Computed values

A sheet of TaSe2 (two layers, parallel, Se over Ta) was studied in rVV10, where its DOS near EF (about ±0.2 eV) equals 0.609 states/eV per atom and its interlayer binding energy of the bilayer equals 0.434 J m-2.
GeBi2S2Te2 (Imm2) was studied in r²SCAN, where its mean atomic volume equals 31 Å^3/atom.
CoNiSi (Pnma, #62) was studied in PBEsol, where its DOS near EF (about ±0.4 eV) equals 0.788 states/eV per atom.
Within HSE06, LiCaCl3 (R3c) is found to have a direction-averaged hole mass mh (harmonic mean) of 1.371 m₀.
AgHfNi4 (F-43m, #216) was studied in PBEsol, where its mean atomic volume equals 13 Å^3/atom.
Within LDA, CoCuGaRu (P4mm, #99) is found to have a net spin moment of 0.4 Bohr magnetons per atom.
Within BEEF-vdW, HfZrAl3 (C2) (4 + 4 superlattice) is found to have a DOS near EF (about ±0.4 eV) of 0.549 states/eV per atom.
Within HSE12s, a nanosheet of silicon disulfide (SiS2) (two layers, parallel, S over a deeper S) is found to have a calculated band-gap energy of 2.3 eV.